DFT results

NbVMoAl [Ama2, No. 40]
functional: DFT-r2SCAN
mean separation ⟨d⟩ between niobium and its 14 closest neighbors: 2.902 angstrom

TiNb3NiCu3 [Pmm2, No. 25]
functional: DFT-r2SCAN
mean separation ⟨d⟩ between niobium and its 14 closest neighbors: 2.900 angstrom